Simulation summary

formula & space group & case & theory & remark & result \\
\hline
indium(II) telluride (InTe) & Fm$\bar{3}$m, no. 225 & Si$_\text{In}$ defect, 1 in 16 & r2SCAN & - & DOS near E$_F$ (about ±0.4 eV) 0.420 states/eV per atom \\
Sr$_4$Ag(001) slab & I4/m, no. 87 & 4.0 Å film & r²SCAN+D3(BJ) & - & calculated E$_{gap}$ 0.0 eV \\
In$_2$AlAs$_3$ & C2, no. 5 & Hg$_\text{In}$ defect (site 3 of 3), 8.33% Hg & HSE06 & - & calculated largest gap near E$_F$ 0.912 eV; calculated energy separation between the highest filled and lowest empty states 0.000 eV \\
Ca$_2$ZnO$_3$(110) slab & Cmc2$_1$, no. 36 & 11.2 Å film & r²SCAN+D3(BJ) & doubtful: the cells may differ in a second way, such as a distortion that only some of them made, so their differences needn't come from the stated change & EA 1.3 eV \\